crystal & space group & case & method & remark & result \\
\hline
GeSiO4 & Cmmm & +1.5% uniaxial strain along [100], other dimensions held & rigid-ion Morse (force field) & - & energy relative to the unstrained cell 2.744 meV/atom; uniaxial stress, positive in tension 6.439 GPa \\
BST50 & Cm, monoclinic & ε$_{biax}$ = +2% in the (001) plane, all other strains zero & PBEsol & - & energy relative to the unstrained cell 8.003 meV/atom; mean in-plane stress, positive in tension 4.818 GPa \\
FeAl & Pm-3m & +1% uniaxial strain along [001] & EAM (force field) & - & energy relative to the unstrained cell 0.182 meV/atom; uniaxial stress, positive in tension 0.398 GPa \\
Au$_{7}$Fe & I4/mmm, tetragonal & -2% [110] uniaxial strain & PET-OMat-S (machine-learned potential) & - & energy relative to the unstrained cell 0.479 meV/atom; uniaxial stress, positive in tension -0.389 GPa \\
NiPtFe$_{6}$ & P4/mmm, tetragonal & -0.75% [110] uniaxial strain & EAM (force field) & doubtful: it relaxed to a cell whose proportions differ from the given one's by over 8% & energy relative to the unstrained cell 0.236 meV/atom; uniaxial stress, positive in tension -0.870 GPa \\
ThTi2O6 & C2/c & +1% uniaxial strain along [010], other dimensions held & PBEsol & - & energy relative to the unstrained cell 1.008 meV/atom; uniaxial stress, positive in tension 2.653 GPa \\
Ca2CrO4 & I4/mmm & +3% biaxial strain in the (001) plane, other dimensions held & MACE-MPA-0 (machine-learned potential) & - & energy relative to the unstrained cell 19.25 meV/atom; mean in-plane stress, positive in tension 7.739 GPa \\
1T-tin diselenide & P$\bar{3}$m1, trigonal & +2% strain along [1$\bar{1}$00], no Poisson relaxation & PBE+D3(BJ) & - & energy relative to the unstrained cell 3.130 meV/atom; uniaxial stress, positive in tension 1.942 GPa \\
CaSe$_{2}$ & I4/mmm, tetragonal & +1% [001] uniaxial strain & rVV10 & - & energy relative to the unstrained cell 0.304 meV/atom; uniaxial stress, positive in tension 0.355 GPa \\
Al$_{3}$PtPd$_{3}$Ge & R3, rhombohedral & ε$_{biax}$ = +1.6% in the (0001) plane, all other strains zero & PET-OMAD-S (machine-learned potential) & - & energy relative to the unstrained cell 7.586 meV/atom; mean in-plane stress, positive in tension 5.055 GPa \\
B2 CoTi & - & -0.75% [111] uniaxial strain & MEAM (force field) & - & energy relative to the unstrained cell 0.682 meV/atom; uniaxial stress, positive in tension -2.340 GPa \\
TiNbMo2 & Imm2 & +1.6% uniaxial strain along [100] & PET-OMat-S (machine-learned potential) & - & energy relative to the unstrained cell 2.654 meV/atom; uniaxial stress, positive in tension 3.226 GPa \\
In$_{4}$Ag$_{2}$LiNaS$_{8}$ & C2, monoclinic & +1.5% (001) biaxial strain & PBE & doubtful: it includes the strain energy of another functional's geometry & energy relative to the unstrained cell -2.748 meV/atom \\
2H delafossite copper aluminum oxide & - & +2.4% (0001) biaxial strain & PBEsol+D3(BJ) & - & energy relative to the unstrained cell 11.88 meV/atom; mean in-plane stress, positive in tension 7.796 GPa \\
AlGa$_{2}$P$_{3}$ & Cc, monoclinic & +2.25% [001] uniaxial strain & GFN1-xTB (tight binding) & - & energy relative to the unstrained cell 3.482 meV/atom; uniaxial stress, positive in tension 2.259 GPa \\
ordered InP$_{0.5}$As$_{0.5}$ & P$\bar{4}$m2, tetragonal & +2% (001) biaxial strain & GFN1-xTB (tight binding) & - & energy relative to the unstrained cell 3.894 meV/atom; mean in-plane stress, positive in tension 1.143 GPa \\
GST124 & R$\bar{3}$m, rhombohedral & +1% (10$\bar{1}$0) biaxial strain & PET-OMAD-S (machine-learned potential) & - & energy relative to the unstrained cell 0.753 meV/atom; mean in-plane stress, positive in tension 0.445 GPa \\
Ti$_{3}$CaSr$_{2}$O$_{9}$ & Cmmm, orthorhombic & +2% [010] uniaxial strain & LDA & - & energy relative to the unstrained cell 3.885 meV/atom; uniaxial stress, positive in tension 5.703 GPa \\
BaAg2TiSe4 & I222 & +2% biaxial strain in the (001) plane, other dimensions held & PBEsol & - & energy relative to the unstrained cell 5.262 meV/atom; mean in-plane stress, positive in tension 1.625 GPa \\
ordered In$_{0.5}$Ga$_{0.5}$Sb & P3m1, trigonal & +1.5% [1$\bar{1}$00] uniaxial strain & PET-OMAD-S (machine-learned potential) & - & energy relative to the unstrained cell 1.224 meV/atom; uniaxial stress, positive in tension 0.832 GPa \\
AlSrLi$_{3}$Te$_{4}$ & P$\bar{4}$3m, cubic & -1% (001) biaxial strain & PET-OMat-S (machine-learned potential) & - & energy relative to the unstrained cell 0.978 meV/atom; mean in-plane stress, positive in tension -0.495 GPa \\
Zn$_{2}$SrN$_{2}$ & P2/m, monoclinic & -1.6% [100] uniaxial strain & PET-MAD-S 1.6 (machine-learned potential) & - & energy relative to the unstrained cell 1.320 meV/atom; uniaxial stress, positive in tension -1.788 GPa \\
Pb3SnSe4 & P4/mmm & +2.4% uniaxial strain along [110], other dimensions held & HSE06 & doubtful: it includes the strain energy of another functional's geometry & energy relative to the unstrained cell 10.17 meV/atom \\
ordered Sc$_{0.6}$In$_{0.4}$N & I4/mmm, tetragonal & -3% (001) biaxial strain & revTPSS & - & energy relative to the unstrained cell 32.21 meV/atom; mean in-plane stress, positive in tension -14.46 GPa \\
Al$_{4}$P$_{2}$AsSb & Pmm2, orthorhombic & -3% (010) biaxial strain & PBEsol & - & energy relative to the unstrained cell 19.58 meV/atom; mean in-plane stress, positive in tension -4.462 GPa \\
Li2Co3NbO8 & P63mc & -1.2% uniaxial strain along [11-20] & PET-OMat-S (machine-learned potential) & - & energy relative to the unstrained cell 0.816 meV/atom; uniaxial stress, positive in tension -2.313 GPa \\
indium monoselenide & - & freestanding sheet, uniaxial ΔL/L$_{0}$ = -1.6% along the in-plane direction orthogonal to a shortest lattice vector & SevenNet-0 (machine-learned potential) & - & energy relative to the unstrained cell 0.969 meV/atom; uniaxial stress, positive in tension -0.540 N/m \\
InSbTe$_{3}$ & - & freestanding sheet, biaxial in-plane strain ε = -1.5% & PET-OMat-S (machine-learned potential) & - & energy relative to the unstrained cell 3.341 meV/atom; mean in-plane stress, positive in tension -1.132 N/m \\
GaIn$_{2}$P$_{2}$As & P3m1, trigonal & +1% (10$\bar{1}$0) biaxial strain & PET-OMAD-S (machine-learned potential) & - & energy relative to the unstrained cell 1.848 meV/atom; mean in-plane stress, positive in tension 1.184 GPa \\
ordered Ge$_{0.875}$Sn$_{0.125}$ & P3m1, trigonal & +3% (0001) biaxial strain & SevenNet-l3i5 (machine-learned potential) & - & energy relative to the unstrained cell 11.93 meV/atom; mean in-plane stress, positive in tension 2.428 GPa \\
Sn$_{6}$SiO$_{8}$ & P6$_{3}$mc, hexagonal & -0.5% [0001] uniaxial strain & PBE & - & energy relative to the unstrained cell 0.141 meV/atom; uniaxial stress, positive in tension -0.303 GPa \\
Zn$_{6}$STe$_{5}$ & Cm, monoclinic & +2% (010) biaxial strain & PBE & - & energy relative to the unstrained cell 5.473 meV/atom; mean in-plane stress, positive in tension 1.756 GPa \\